{"formula": "TlAs", "case": "(110) film, about 9 Å thick, with Bi for the outermost As", "xc": "PBE+D3(BJ)", "electron work function [eV]": 3.95}
{"formula": "C49 TiSi2", "sg": "Cmcm", "case": "(001) surface, 3.6 Å film", "xc": "BLYP", "electron work function [eV]": 3.74, "lab value": "TiSi2 (Fddd): work function = 4 eV"}
{"formula": "ordered Ta0.5Nb0.5Al3(0 1 0) slab", "sg": "C2/m, #12", "case": "3.8 Å thin film", "xc": "GGA-PBEsol", "electron work function [eV]": 4.25}
{"formula": "TaZrC2(11-20) slab", "sg": "R-3m, #166", "case": "4.8 Å thin film", "xc": "GGA-PBEsol", "electron work function [eV]": 3.82}